First-principles data

Crystal & Symmetry & Case & Theory & Remark & Result \\
\hline
gaseous Re(OMe) & - & name: methoxorhenium & ωB97X-D3(BJ) & - & energy of zero-point vibrations 1.125 eV; min. harmonic vib. freq. 87 1/cm; highest harmonic vibrational frequency 3128 1/cm \\
clean Si(001)-2×1 & - & reaction SiH2I2(g) → SiH2I* + I* (dissociative adsorption; the two halves go to neighbouring atoms of two dimers in one row) at whichever two nearby dimer atoms give the lowest path (bare Si and bare Si), 2.36 nm² cell & transition-state theory on r2SCAN+rVV10 & this method missed its lab check on barriers; a lower path may exist; a state with two lone dangling bonds may have a lower, spin-polarized form & log₁₀ of the rate of crossing the barrier from the gas, per free site, in s⁻¹, at p = 1 Torr and T = 400 °C 4.3; log₁₀ of the rate of crossing the barrier from the gas, per free site, in s⁻¹, at p = 1 Torr and T = 600 °C 3.5; log₁₀ of the rate of crossing the barrier from the gas, per free site, in s⁻¹, at p = 1 Torr and T = 800 °C 3.0; log₁₀ of the rate of crossing the barrier from the gas, per free site, in s⁻¹, at p = 1 Torr and T = 1000 °C 2.7; log k (base 10, s⁻¹) referenced to the adsorbed state, T = 400 °C 11.1; log k (base 10, s⁻¹) referenced to the adsorbed state, T = 600 °C 11.4 \\
m-ZrO2 (P21/c) with Ge on 6.25% of cation sites, arranged so the dopants fill neighbouring cation planes in turn, the planes normal to the polar phase's b axis & - & stress-free, Zr30Ge2O64 cell & r2SCAN+rVV10 & - & mean net Bader charge of Ge 2.52 e; mean net Bader charge of Zr 2.68 e; mean net Bader charge of O -1.34 e \\
bare m-HfO2(-111) surface & - & ordered monolayer of the alcohol C18H38O (R-OH → RO* + H*, R = octadecyl, H* on a surface anion), 2.29 molecules per nm², 1 per cell & r2SCAN+rVV10 on rev-vdW-DF2 geometries & not checked against measurements & average reaction energy per adsorbate (uncoated surface and gas as reference, negative = favourable) -3.19 eV \\
cubic diamond (C) & - & substitutional Hf impurity, net spin 0 μB at charge 0 and 1 μB at charge -1 & HSE06 & - & acceptor ionization energy (-/0) 5.02 eV; acceptor level (-/0) below Ec 0.28 eV \\
gaseous Rh(Me-amd)2 & - & name: bis(N,N'-dimethylacetamidinato)rhodium & ωB97M-V//ωB97X-D3(BJ) & - & Rh(4d) character of the attached electron's orbital at the anion's equilibrium geometry 87 %; N(2p) character of the attached electron's orbital at the anion's equilibrium geometry 10 %; root-mean-square radius of the excess electron's orbital at the optimized anion geometry 1.3 Å \\
O vacancy near the interface of amorphous HfO2 on monolayer WSe2 & - & 1.5 Å into the amorphous HfO2 from interface 2, at a site bonded to 3 Hf & r2SCAN+rVV10 & one site in one model; one charge is only metastable; a nearby site is lower; a lower state of another sort isn't counted; a lower structure may be missing; the same calculation in HSE06 missed its lab check & +2/+1 transition energy above the valence-band top of single-layer WSe2 1.46 eV \\
Hf0.5Zr0.5O2:Mg (Pca2₁, 9.38% cation-site substitution, 4.69% of O sites vacant for charge balance) & - & stress-free, one quasi-random Zr15Hf14Mg3O61 cell, single domain, axis 1 the long one and 3 along the polarization as counted from fluorite & r2SCAN+rVV10 & not checked against measurements & C11 324 GPa; C22 374 GPa; C33 370 GPa; C23 123 GPa; C13 102 GPa; C12 132 GPa \\
hydroxylated (101) face of α-cristobalite (SiO2) bearing 4.9 Q³ silanols per nm² & - & etch step (*O)3SnF + HCl(g) → (*O)2SnClF···*OH (HCl adding across the Sn-O back bond; Sn in place of the reacting Si atom), 1.63 nm² cell & r2SCAN+rVV10 & - & zero-point contribution to the activation barrier measured from the adsorbed reactant -0.04 eV; ΔE_ZPE of the transition state vs. separated reactants 0.01 eV; ZPE correction to the reactant adsorption energy 0.06 eV; ΔZPE of reaction, from isolated reactants to product 0.15 eV \\
an isolated pair of neutral Te and La atoms & - & lowest electronic state found, classical scattering by the repulsive part of the potential, by centre-of-mass energy & scalar-relativistic CCSD(T) & not checked against measurements; less sure, as one determinant describes the pair poorly & momentum-transfer cross section at 100 eV 6.51 Å²; momentum-transfer cross section at 300 eV 3.99 Å²; momentum-transfer cross section at 1000 eV 2.17 Å²; momentum-transfer cross section at 3000 eV 1.15 Å² \\
Si0.5Ge0.5(100)-(2×1), with one H on each dimer atom & - & etch step (*Ge)(*GeH)(*Si)SiH + Cl2(g) → (*Ge)(*Si)SiHCl + *GeHCl (Cl2 breaking the Si-Ge dimer bond), at a site where one Si atom starts bonded to H at 1.49, Si at 2.36, Ge at 2.40, Ge at 2.45 Å, 1.22 nm² cell & HSE06-D3(BJ)//r2SCAN+rVV10 & r2SCAN+rVV10 missed its lab check on barriers; a lower path may exist; one random arrangement of the alloy & activation energy from the adsorbed state 0.47 eV; ETS relative to the separated reactants 0.23 eV; reverse barrier 3.50 eV; overall barrier (largest rise from any state to a later one) 0.47 eV \\
reaction Al(EtCp)I2* → AlI2* + (EtCp)* on Al/Ir-terminated IrAl(110) & - & - & RPBE//rev-vdW-DF2 & this method puts whole depositions too far uphill & ΔEr (each adsorbed species calculated separately) -0.06 eV \\
amorphous Al2O3 with 7.2 OH/nm² & - & reaction [C2H3O2]* + WCl5 → Cl* + [C2H3O2]WCl4* at a full inhibitor layer of acetic acid (bound by AcOH + OH* → C2H3O2* + H2O; 5.4 per nm²), less one molecule per cell,, 1.11 nm² cell, gas at 10 Pa & transition-state theory on optB88-vdW//r2SCAN+rVV10 & not checked against measurements; from a constrained structure, not a true saddle; one patch of a glass that a learned potential made; the product can fall back, so it assumes a further step that takes 1 s; the reference layer relaxed to a lower form; the slab has a lower form; with estimated vibrations & log10 of the site-normalized net reaction rate in s⁻¹ at 250 °C, with competing channels neglected -11.3; log10 of the site-normalized net reaction rate in s⁻¹ at 400 °C, with competing channels neglected -11.4; log10 of the site-normalized net reaction rate in s⁻¹ at 550 °C, with competing channels neglected -11.9 \\
La2O3 & P-3m1 & A-type structure, in tension along [10-10], other stresses relaxed & r²SCAN & on a k-mesh that may miss the band edges & computed band-gap energy at 0% tensile elongation 4.22 eV; computed band-gap energy at 1% tensile elongation 4.19 eV; computed band-gap energy at 2.5% tensile elongation 4.13 eV; computed band-gap energy at 5% tensile elongation 4.01 eV; computed band-gap energy at 7.5% tensile elongation 3.90 eV; computed band-gap energy at 10% tensile elongation 3.79 eV \\
isolated system of one neutral chlorine atom and one neutral niobium atom & - & lowest electronic state found, spin-unrestricted & scalar-relativistic r2SCAN & - & N↑ − N↓ at 0.6 Å separation 2; N↑ − N↓ at 0.7 Å separation 2; N↑ − N↓ at 0.8 Å separation 2; N↑ − N↓ at 0.9 Å separation 2; N↑ − N↓ at 1 Å separation 0.00; N↑ − N↓ at 1.1 Å separation 2 \\
cubic Y2O3 & Ia-3 & F on O's site & r²SCAN & - & Bader charge of the F atom in charge state +1 -0.86 e \\